r2SCAN+rVV10 with HSE06 band edges gives Fe on Al's site in CdAl4Sb4S (R3m) (site 3a at 0 0 0.39) a transition level above valence band (0/-1) of 0.58 eV and a transition level below conduction band (0/-1) of 0.76 eV.